CSi3 in P-6m2, +1.5% biaxial strain in the (0001) plane; DFT-PBEsol; atomic volume: 14.8 A^3/atom